Within r²SCAN, Cu3Al3SiSe8 [P-4] is found to have a ΔHf of -0.7 eV per atom. ScInAlGaN4 [Cm] was studied in r²SCAN, where its cell volume per atom equals 11 Å³/atom. Within optB88-vdW, ZnAl4As4Se [R3m] is found to have an electron effective mass of 0.12 mₑ. Within OFR2, TaMo2N3 [R32] is found to have a ΔHf of -0.8 eV per atom.